Calculated properties

Calculations on Co3Ni2Cu3Al8 (space group Pmm2) with DFT-PBEsol yield an E_form of -0.49 eV/atom. Calculations on SrLi4CTe (space group R3m, rhombohedral) with PET-OMAD-S (machine-learned potential) yield an E_form of -0.22 eV/atom. Calculations on ThPt3 (space group P63/mmc, hexagonal) with DFT (LDA) (remark: doubtful: it includes the strain energy of another functional's geometry) yield an E_form of -1.05 eV/atom. With DFT-PBEsol, we obtain for BiNbO4 (space group I41/amd, tetragonal) an E_form of -2.11 eV/atom. Calculations on In2Ga3AlAs3P3 (space group P1, triclinic) with PBE+D3 (remark: doubtful: it includes the strain energy of another functional's geometry) yield an E_form of -0.36 eV/atom. With r²SCAN+rVV10, we obtain for Sn3SSe5 (space group P31m, trigonal) (remark: doubtful: it includes the strain energy of another functional's geometry) an E_form of -0.48 eV/atom. Calculations on Ag5PS4 (space group Cmc21) with PBE+rVV10L (remark: doubtful: it includes the strain energy of another functional's geometry) yield an E_form of -0.10 eV/atom. Calculations on brookite TiO2 (space group Pbca, orthorhombic) with DFT-PBEsol yield an E_form of -3.15 eV/atom. As measured, TiO2 (Pbca) has a formation enthalpy of -941.8 kJ/mol (brookite, 298 K). With RPBE, we obtain for a nanosheet of Hf2Sn2Te3SSe4 an E_form of -0.71 eV/atom. With rSCAN, we obtain for IrSe2 (space group C2/m) (remark: doubtful: it includes the strain energy of another functional's geometry) an E_form of -0.39 eV/atom. Calculations on Hf3Zr2N5 (space group C2/m, monoclinic) with DFT-PBE yield an E_form of -1.77 eV/atom. With r²SCAN+D3(BJ), we obtain for a sheet of W2Se3S (space group Cm) (1 layer) an E_form of -0.61 eV/atom. Calculations on CoCuAl (space group F-43m, cubic) with DFT-PBEsol yield an E_form of 0.24 eV/atom. With RPBE, we obtain for CaCrO4 (space group I41/amd, tetragonal) an E_form of -2.48 eV/atom. Experiment gives CaCrO4 (I41/amd) a formation enthalpy of -1379 kJ/mol (tetragonal). Calculations on Co3Ni2Si10 (space group C2/m, monoclinic) with PET-OMat-S (machine-learned potential) yield an E_form of -0.44 eV/atom. Calculations on In4AlP2As3 (space group I-4m2, tetragonal) with DFT-PBEsol yield an E_form of -0.24 eV/atom. Calculations on Ba2ZrSnO6 (space group P4/mmm, tetragonal) with DFT (LDA) yield an E_form of -3.17 eV/atom. Calculations on BiBr3 (space group C2/m, monoclinic) with DFT (LDA) yield an E_form of -1.11 eV/atom. When BiBr3 (P21/c) is measured, the formation enthalpy is -276 kJ/mol, or -0.715 eV/atom (298 K). With rev-vdW-DF2, we obtain for GeBi2Te4 (space group R-3m, rhombohedral) an E_form of -0.19 eV/atom. When it is measured, the formation enthalpy is -149.8 kJ/mol (298 K, EMF). With rSCAN, we obtain for WSSe (space group R3m, rhombohedral) (remark: doubtful: it includes the strain energy of another functional's geometry) an E_form of -0.74 eV/atom. Calculations on a nanosheet of CoSb2Te4 (space group R-3m, rhombohedral) (1-layer-thick film) with optB88-vdW (remark: doubtful: it includes the strain energy of another functional's geometry) yield an E_form of 0.11 eV/atom. Calculations on La2Si3O9 (space group P63/m, hexagonal) with PBE+D3 (remark: doubtful: it includes the strain energy of another functional's geometry) yield an E_form of -3.02 eV/atom. Calculations on SnSiGe2 (space group I-42d, tetragonal) with DFT-PBEsol (remark: doubtful: it includes the strain energy of another functional's geometry) yield an E_form of 0.04 eV/atom. With PET-OMat-S (machine-learned potential), we obtain for Au2Cu (space group P-3m1, trigonal) an E_form of -0.01 eV/atom. Calculations on a nanosheet of Tl2O (space group R-3m, rhombohedral) (1-layer-thick film) with PBE+D4 (remark: doubtful: it includes the strain energy of another functional's geometry) yield an E_form of -0.48 eV/atom. Calculations on Cs2Ag2TiTe4 (space group P42/mcm, tetragonal) with PET-OMat-S+D3(BJ) (machine-learned potential) yield an E_form of -0.69 eV/atom. Calculations on BaSrSbVO6 (space group Pm, monoclinic) with DFT-PBEsol yield an E_form of -2.31 eV/atom. Calculations on TaNbCr4 (space group P63mc, hexagonal) with DFT-PBEsol yield an E_form of -0.06 eV/atom. With DFT-PBEsol, we obtain for K3NbSe4 (space group R3c, rhombohedral) an E_form of -1.06 eV/atom. Calculations on SrCa3Zn2N4 (space group Amm2, orthorhombic) with DFT-r2SCAN (remark: doubtful: it includes the strain energy of another functional's geometry) yield an E_form of -0.83 eV/atom. Calculations on rocksalt LiCl (space group Fm-3m, cubic) with DFT (LDA) yield an E_form of -2.04 eV/atom. As measured, it has a formation enthalpy of -408.6 kJ/mol (298 K). With DFT-PBEsol, we obtain for Ti2WSi2Ge4 (space group C2, monoclinic) an E_form of -0.43 eV/atom.